Computed values

Compound & Functional & Remark & Result \\
\hline
single Re atom on free-standing monolayer 1H-MoSe$_2$ with a V_MoSe3 vacancy complex (one Mo and three neighbouring Se, cut from the upper face) & r2SCAN+rVV10 & not checked against measurements; the atom falls into the opening, which then holds it; a hop in from further out wasn't calculated; leaving the opening costs more & E$_a$ for penetration of the sheet from above, from the landing site 0.00 eV; energy barrier for penetration through the sheet from below, measured from the landing site 0.00 eV \\
one V atom on free-standing monolayer 1H-WS2 with O in place of one S of the upper face & r2SCAN+rVV10 & not checked against measurements; assumes that the spin changes freely & E$_a$ for penetration of the sheet from above, from the landing site 3.47 eV; energy barrier for penetration through the sheet from below, measured from the landing site 3.30 eV \\
one O atom on free-standing monolayer 1H-WSe$_2$ with a double Se vacancy spanning both faces at minimum separation & RPBE-D3(0) on r2SCAN+rVV10 geometries & r2SCAN+rVV10 missed the one such barrier measured; bonds of the sheet break open; only between two bound sites, not for getting free; assumes that the spin changes freely; leaving the opening costs more; partly strain, at r2SCAN+rVV10's lattice constant & penetration barrier through the sheet from the landing site 1.78 eV \\
unsupported single-layer h-BN containing one B monovacancy (V_B) with a single S atom on it & rev-vdW-DF2 on r2SCAN+rVV10 geometries & r2SCAN+rVV10 missed the one such barrier measured; only between two bound sites, not for getting free; leaving the opening costs more; partly strain, at r2SCAN+rVV10's lattice constant & penetration barrier through the sheet from the landing site 2.62 eV \\
Cs adatom on freestanding h-BN monolayer with one missing hexagonal ring (six atoms) & rev-vdW-DF2 on r2SCAN+rVV10 geometries & not checked against measurements; leaving the opening costs more & penetration barrier through the sheet from the landing site 0.27 eV \\
one Sr adatom on free-standing monolayer 1H-MoS$_2$ with a 21.8° pentagon/heptagon tilt grain boundary (S-S bonded) & HSE06+rVV10 on r2SCAN+rVV10 geometries & not checked against measurements & penetration barrier through the sheet from the landing site 4.44 eV \\
isolated Sc atom on a suspended pristine 1T-HfS$_2$ monolayer & rev-vdW-DF2 on r2SCAN+rVV10 geometries & not checked against measurements; assumes that the spin changes freely & penetration barrier through the sheet from the landing site 2.97 eV \\
single Y atom on freestanding h-BN monolayer with a 21.8° tilt grain boundary of pentagon-heptagon (5-7) pairs containing N-N bonds & r2SCAN+rVV10 & not checked against measurements; a trap on the path costs more to leave; from below, a trap on the path costs more to leave; the highest hop lies on one face, not in the crossing & E$_a$ for penetration of the sheet from above, from the landing site 0.38 eV; energy barrier for penetration through the sheet from below, measured from the landing site 0.62 eV \\
Re adatom on a free-standing InSe monolayer containing a single top-layer Se vacancy & HSE06+rVV10 on r2SCAN+rVV10 geometries & not checked against measurements; a trap on the path costs more to leave; from below, a trap on the path costs more to leave; assumes that the spin changes freely; leaving the opening costs more & E$_a$ for penetration of the sheet from above, from the landing site 1.31 eV; energy barrier for penetration through the sheet from below, measured from the landing site 0.77 eV \\
Cd single atom + V_S(top) + V_S(bottom), nearest pair, in free-standing 1T-PtS$_2$ monolayer & rev-vdW-DF2 on r2SCAN+rVV10 geometries & not checked against measurements; the empty opening is metastable; assumes that the spin changes freely & penetration barrier through the sheet from the landing site 1.19 eV; permeation barrier across the sheet, referenced to the lowest-energy site 1.35 eV \\
one Cl atom on free-standing pristine monolayer 1H-MoS2 & rev-vdW-DF2 on r2SCAN+rVV10 geometries & r2SCAN+rVV10 missed the one such barrier measured; bonds of the sheet break open; new bonds form within the sheet; the atom probably desorbs more easily than it passes; partly strain, at r2SCAN+rVV10's lattice constant & penetration barrier through the sheet from the landing site 7.58 eV \\
S/1H-WSe$_2$ (one S atom, pristine free-standing monolayer) & HSE06-D3(BJ) on r2SCAN+rVV10 geometries & r2SCAN+rVV10 missed the one such barrier measured; bonds of the sheet break open; the guest pulls one of the sheet's atoms from its place; a trap on the path costs more to leave; the atom probably desorbs more easily than it passes; partly strain, at r2SCAN+rVV10's lattice constant & penetration barrier through the sheet from the landing site 4.23 eV \\
Ca single atom on pristine 1H-phase MoSe$_2$ monolayer, free-standing & rev-vdW-DF2 on r2SCAN+rVV10 geometries & not checked against measurements; assumes that the spin changes freely & penetration barrier through the sheet from the landing site 3.79 eV \\
one Fe atom on free-standing monolayer 1H-MoSe2 with a vacancy of one Mo and three of its Se neighbours (cut from the upper face) & r2SCAN+rVV10 & not checked against measurements; leaving the opening costs more & E$_a$ for penetration of the sheet from above, from the landing site 0.22 eV; energy barrier for penetration through the sheet from below, measured from the landing site 0.14 eV \\